DFT results

Crystal; Symmetry; Method; Remark; Excess enthalpy over a mechanical mixture of R3c InAlO3 and R3c ScAlO3 [meV/atom]
ScInAl2O6; R3; PBE0; doubtful: it includes the strain energy of another functional's geometry; 3.408